We ran r²SCAN+rVV10 on Bi2Sc4AsTe (P2/m) and found that its Te 5p partial density of states at the Fermi level per eV per Te atom is 0.050. We ran r²SCAN on NbSrO3 (P4/mbm) and found that its Sr 4d partial density of states at the Fermi level per eV per Sr atom is 0.048, its Nb 4d partial density of states at the Fermi level per eV per Nb atom is 1.02 and its O 2p partial density of states at the Fermi level per eV per O atom is 0.057. We ran r²SCAN on Al8Fe4Gd (I4/mmm) and found that its Gd 5d partial density of states at the Fermi level per eV per Gd atom is 0.56, its Gd 4f partial density of states at the Fermi level per eV per Gd atom is 0.024, its Fe 3d partial density of states at the Fermi level per eV per Fe atom is 0.85 and its Al 3p partial density of states at the Fermi level per eV per Al atom is 0.18. When InGa4Sn2 (C2/c) is calculated with r²SCAN, the In 5s partial density of states at the Fermi level per eV per In atom is 0.092, the In 5p partial density of states at the Fermi level per eV per In atom is 0.22, the Ga 4s partial density of states at the Fermi level per eV per Ga atom is 0.031, the Ga 4p partial density of states at the Fermi level per eV per Ga atom is 0.22, the Sn 5s partial density of states at the Fermi level per eV per Sn atom is 0.037 and the Sn 5p partial density of states at the Fermi level per eV per Sn atom is 0.26. We ran r²SCAN+rVV10 on HfYCa2Sb4 (P2/m) and found that its Ca 3d partial density of states at the Fermi level per eV per Ca atom is 0.15, its Y 4d partial density of states at the Fermi level per eV per Y atom is 0.18, its Hf 5d partial density of states at the Fermi level per eV per Hf atom is 0.18, its Sb 5s partial density of states at the Fermi level per eV per Sb atom is 0.004 and its Sb 5p partial density of states at the Fermi level per eV per Sb atom is 0.39. We ran r²SCAN on Mg4MnPd15 (P4/mmm) and found that its Mn 3d partial density of states at the Fermi level per eV per Mn atom is 0.20 and its Pd 4d partial density of states at the Fermi level per eV per Pd atom is 0.97. We ran r²SCAN on SnAlFe6 (P4/mmm) and found that its Fe 3d partial density of states at the Fermi level per eV per Fe atom is 0.49, its Al 3p partial density of states at the Fermi level per eV per Al atom is 0.26, its Sn 5s partial density of states at the Fermi level per eV per Sn atom is 0.053 and its Sn 5p partial density of states at the Fermi level per eV per Sn atom is 0.26. When MoPt6Al (P4/mmm) is calculated with r²SCAN, the Mo 4d partial density of states at the Fermi level per eV per Mo atom is 1.06, the Pt 5d partial density of states at the Fermi level per eV per Pt atom is 0.46 and the Al 3p partial density of states at the Fermi level per eV per Al atom is 0.19. We ran r²SCAN on Ag4MgY (C2/m) and found that its Y 4d partial density of states at the Fermi level per eV per Y atom is 1.02 and its Ag 4d partial density of states at the Fermi level per eV per Ag atom is 0.035. We ran r²SCAN on In2RuY3 (Cmmm) and found that its Y 4d partial density of states at the Fermi level per eV per Y atom is 0.38, its Ru 4d partial density of states at the Fermi level per eV per Ru atom is 0.54, its In 5s partial density of states at the Fermi level per eV per In atom is 0.032 and its In 5p partial density of states at the Fermi level per eV per In atom is 0.25. When MnPd2Zn (Pmmm) is calculated with r²SCAN, the Mn 3d partial density of states at the Fermi level per eV per Mn atom is 0.16, the Pd 4d partial density of states at the Fermi level per eV per Pd atom is 0.075 and the Zn 3d partial density of states at the Fermi level per eV per Zn atom is 0.005. We ran r²SCAN on AlGa3Hf3 (Cmcm) and found that its Hf 5d partial density of states at the Fermi level per eV per Hf atom is 0.79, its Ga 4s partial density of states at the Fermi level per eV per Ga atom is 0.009, its Ga 4p partial density of states at the Fermi level per eV per Ga atom is 0.16 and its Al 3p partial density of states at the Fermi level per eV per Al atom is 0.11.